First-principles data

| compound | symmetry | theory | result |
|---|---|---|---|
| Na₄Pu₃WN₈ | C2/m | r2SCAN meta-GGA | absolute local spin moment on N including SOC 0.15 μ_B; total m_s (with SOC) 9.57 μB per formula unit |
| CoPuO₄(OH)₂ | P1̄ | r2SCAN+U | absolute local spin moment on Co including SOC 2.95 μ_B; absolute local spin moment on Pu including SOC 1.10 μ_B; total m_s (with SOC) 4.95 μB per formula unit |
| Sc2US4 | Cmcm | r2SCAN meta-GGA | absolute local spin moment on U including SOC 2.41 μ_B; total m_s (with SOC) 2.89 μB per formula unit |
| BaLa₂Sb₂ | P4/mbm | r2SCAN+rVV10 | absolute local spin moment on La including SOC 0.15 μ_B |
| NbRhPt₄ | Cmmm | r2SCAN meta-GGA | absolute local spin moment on Rh including SOC 0.01 μ_B; total m_s (with SOC) 0.02 μB per formula unit |
| Sr2ZnSbO6 | I4/m | r2SCAN meta-GGA | absolute local spin moment on O including SOC 0.15 μ_B; total m_s (with SOC) 0.97 μB per formula unit |
| K₂MnSnF₆ | R3̄ | r2SCAN+U | absolute local spin moment on Mn including SOC 4.25 μ_B |
| Pd₄Pt₇Sb | C2/m | r2SCAN meta-GGA | absolute local spin moment on Pd including SOC 0.00 μ_B; absolute local spin moment on Pt including SOC 0.00 μ_B |